Task: estimate the r²SCAN+rVV10 result for the band of the rock of CH3 bonded to C (mixed with the rock of CH3 bonded to N; the higher in wavenumber of 2 such; one mode per cell) at the reacting site before the step O-H* + (O)2Hf(NEtMe)2* → (O)3Hf(NEtMe)* + HNEtMe (earlier: Hf(NEtMe)4 binds at O-H and loses NEtMe as HNEtMe, then the grafted group loses NEtMe as HNEtMe to another O-H) on amorphous SiO2 with a surface OH density of 4.1 nm⁻² (cell area 1.5 nm²) (remark: such values missed their lab check in r2SCAN+rVV10; one small patch, and a learned potential made the glass).
Answer: band position (harmonic approximation) 1076 cm^-1

Q: What does rev-vdW-DF2 give for the band of the N-H stretch of NH bonded to two Si (5 modes per cell) at the reacting site before the step N-H* + HfCl4 → N-HfCl3* + HCl on β-Si3N4(10-10) functionalized with NH2 at 4.5/nm² and NH at 4.5/nm² (cell area 1.3 nm²) (remark: such values missed their lab check in r2SCAN+rVV10)?
A: The intensity-weighted band center in the harmonic approximation is 3412 cm^-1.

Task: estimate the r²SCAN+rVV10 result for a gain peak (mostly the antisymmetric C-H stretch of CH3 bonded to C) in the infrared difference spectrum (after less before, reacting groups only, field normal to the surface, 20 cm-1 line width) of the step Si-H* + Hf(NEt2)4 → Si-Hf(NEt2)3* + HNEt2 on H/Si(100)-(2×1) at 1 ML coverage (one H on each dimerized Si) (cell area 1.2 nm²) (remark: the product may have lower forms).
Answer: band position (harmonic approximation) 3089 cm^-1

Task: estimate the rev-vdW-DF2 result for the band of the symmetric W-C stretch of C bonded to O and W (one mode per cell) at the reacting site before the step W(CO)5* → W(CO)4* + CO* (earlier: W(CO)6 dissociates at its bond to CO) on adsorbate-free Ru(0001) (cell area 1.0 nm²) (remark: such values missed their lab check in r2SCAN+rVV10).
Answer: band position (harmonic approximation) 427 cm^-1